α-cristobalite SiO$_{2}$(101) with a single-silanol surface concentration of 4.9 × 10¹⁴ cm⁻², reaction O-Zr(NEtMe)3* + N2H4 → O-Zr(NEtMe)2(NHNH2)* + HNEtMe (co-reactant's ligand exchange; following O-H* + Zr(NEtMe)4 → O-Zr(NEtMe)3* + HNEtMe; the grafted Zr is bonded to one O and one OH of the surface), 1.63 nm² cell by transition-state theory on HSE06-D3(BJ)//r2SCAN+rVV10 (remark: r2SCAN+rVV10 missed its lab check on barriers; a barrierless path may exist; a higher saddle may lie on the way; a lower path may exist) -> log_10 k(100 °C) for barrier crossing by the adsorbed reactant (k in s⁻¹) 2.4, log_10 k(200 °C) for barrier crossing by the adsorbed reactant (k in s⁻¹) 4.5, log_10 k(300 °C) for barrier crossing by the adsorbed reactant (k in s⁻¹) 5.8, log_10 k(400 °C) for barrier crossing by the adsorbed reactant (k in s⁻¹) 6.8
orthorhombic HfO$_{2}$ (#29), polar orthorhombic structure, axes b < c < a, in tension along [010], other stresses relaxed by RPBE (remark: not checked against measurements) -> nominal tensile strain at the stress maximum 12.5 %
a-In–Ga–Zn–O with cation ratio In:Ga:Zn = 2:1:3, Zn atom (bonded to 4 O; 3.23 Å from the defect) at an O vacancy holding one H (charge -1; as H on metal; the missing O was bonded to 1 In and 2 Zn; nearest metals Zn at 1.2 Å, In at 1.8 Å, Zn at 2.0 Å, Zn at 3.2 Å and Zn at 3.3 Å) by r2SCAN meta-GGA (remark: such values missed their lab check; a learned potential made the glass; it may ionize in a larger cell; metals trap two of the electrons, and in HSE06 such forms are almost never as stable as charge +1; the sign means little, as η is near 1) -> C_Q(⁶⁷Zn) 10.7 MHz, electric field gradient asymmetry parameter 0.90
adsorbate-free Ru(0001), gain peak (mostly the bend of CH bonded to two C, Pt and Ru; the higher in wavenumber of 2 such) in the infrared difference spectrum (after less before, reacting groups only, field normal to the surface, 20 cm-1 line width) of the step Pt(MeCp)Me3 → C9H15Pt* + H* (Pt(MeCp)Me3 dissociates at a C-H bond of the ring's methyl), 1.0 nm² cell by r2SCAN+rVV10 (remark: such values missed their lab check in r2SCAN+rVV10; the product may have lower forms) -> harmonic wavenumber 1399 cm^-1